Simulation summary

1. V9Mo (space group No. 12), (100)-oriented surface, 12.2 Å thick: r2SCAN meta-GGA surface energy 3.10 J/m²
2. In4AlP4As (space group I-4m2), (100) surface, 8.3 Å film: PET-OMat-S (machine-learned potential) surface energy 0.58 J/m²
3. ZrIn3 (space group No. 139), (100)-oriented surface, 10.6 Å thick: HSE06 hybrid DFT (remark: doubtful: it includes the strain energy of another functional's geometry) surface energy 1.26 J/m²
4. CuSnSbSe3 (space group No. 11), (110)-oriented surface, 10.7 Å thick: r2SCAN meta-GGA (remark: doubtful: it includes the strain energy of another functional's geometry) surface energy 0.15 J/m²
5. HfZrC (space group No. 156), (11-20)-oriented surface, 4.9 Å thick: HISS (remark: doubtful: it includes the strain energy of another functional's geometry) surface energy 2.64 J/m²
6. EuH2 (space group No. 62), (010)-oriented surface, 7.3 Å thick: PET-OMat-S (machine-learned potential) surface energy 0.59 J/m²
7. Nb3B4 (space group No. 71), (010)-oriented surface, 4.9 Å thick: r2SCAN meta-GGA surface energy 3.84 J/m²
8. SrCuZnGe2 (space group No. 129), (100)-oriented surface, 4.3 Å thick: MACE-MPA-0 (machine-learned potential) surface energy 0.72 J/m²
9. Ba5ZnIn2 (space group No. 55), (010)-oriented surface, 14.1 Å thick: HSE06 hybrid DFT (remark: doubtful: it includes the strain energy of another functional's geometry) surface energy 0.28 J/m²
10. K2CdGeO4 (space group No. 82), (100)-oriented surface, 5.9 Å thick: r²SCAN+D3(BJ)-ATM surface energy 0.46 J/m²
11. NiAlGe (space group No. 216), (110)-oriented surface, 9.9 Å thick: r2SCAN meta-GGA surface energy 1.50 J/m²
12. SrIrZn2 (space group P63/mmc), (10-10) surface, 3.7 Å film: HSE06 hybrid DFT (remark: doubtful: it includes the strain energy of another functional's geometry) surface energy 1.00 J/m²
13. Ru2Ir2CuAl3 (space group No. 166), (11-20)-oriented surface, 4.2 Å thick: HSE06 hybrid DFT (remark: doubtful: it includes the strain energy of another functional's geometry) surface energy 2.52 J/m²
14. CuPtSb (space group No. 216), (110)-oriented surface, 8.6 Å thick: r²SCAN+SOC (remark: doubtful: it includes the strain energy of another functional's geometry) surface energy 0.93 J/m²
15. CoPtPdNi (space group No. 119), (100)-oriented surface, 5.6 Å thick: PBEsol+SOC surface energy 2.34 J/m²
16. CdS (space group No. 160), (11-20)-oriented surface, 6.2 Å thick: DFT-LDA (remark: doubtful: it includes the strain energy of another functional's geometry) surface energy 0.54 J/m²
17. Ti3Cu4Al2 (space group No. 164), (11-20)-oriented surface, 6.4 Å thick: EAM (force field) surface energy 1.37 J/m²
18. SrY2Ni4Ga2 (space group No. 12), (110)-oriented surface, 7.6 Å thick: DFT-LDA (remark: doubtful: it includes the strain energy of another functional's geometry) surface energy 1.58 J/m²
19. TiRu5Si4 (space group No. 123), (101)-oriented surface, 11.5 Å thick: HISS (remark: doubtful: it includes the strain energy of another functional's geometry) surface energy 2.91 J/m²
20. Au3In3Sn2 (space group No. 25), (110)-oriented surface, 7.1 Å thick: WC (remark: doubtful: it includes the strain energy of another functional's geometry) surface energy 0.67 J/m²
21. Ti4NbCN4 (space group No. 139), (110)-oriented surface, 8.5 Å thick: PET-OMAD-S (machine-learned potential) surface energy 1.33 J/m²
22. La2AlSi (space group No. 11), (010)-oriented surface, 12.2 Å thick: HISS (remark: doubtful: it includes the strain energy of another functional's geometry) surface energy 1.05 J/m²
23. InAl2P3 (space group No. 9), (010)-oriented surface, 11.9 Å thick: r2SCAN meta-GGA surface energy 0.88 J/m²
24. Y2Ni3 (space group No. 64), (110)-oriented surface, 4.4 Å thick: HSE06 hybrid DFT (remark: doubtful: it includes the strain energy of another functional's geometry) surface energy 1.47 J/m²
25. Mg3CuAl3Ge2 (space group No. 189), (10-10)-oriented surface, 17.4 Å thick: r²SCAN-L (remark: doubtful: it includes the strain energy of another functional's geometry) surface energy 0.74 J/m²
26. YNi4Sn6 (space group No. 121), (001)-oriented surface, 9.3 Å thick: PET-OMat-S (machine-learned potential) surface energy 0.61 J/m²
27. Hf4CN3 (space group P-3m1), (10-10) surface, 13.6 Å film: PET-MAD-S 1.6 (machine-learned potential) surface energy 2.63 J/m²
28. MgPdGa (space group P-62m), (10-10) surface, 8.5 Å film: PET-OMAD-S (machine-learned potential) surface energy 1.12 J/m²
29. ordered YIn0.2Al0.8 (space group No. 123), (110)-oriented surface, 5.1 Å thick: HSE06 hybrid DFT (remark: doubtful: it includes the strain energy of another functional's geometry) surface energy 1.07 J/m²
30. ThNF (space group No. 166), (10-10)-oriented surface, 5.7 Å thick: r2SCAN meta-GGA surface energy 1.53 J/m²
31. Ba4GeBr4 (space group No. 12), (001)-oriented surface, 10.0 Å thick: rev-vdW-DF2 (remark: doubtful: it includes the strain energy of another functional's geometry) surface energy 0.16 J/m²
32. CoNi3Cu2 (space group No. 156), (11-20)-oriented surface, 6.2 Å thick: r2SCAN meta-GGA surface energy 2.27 J/m²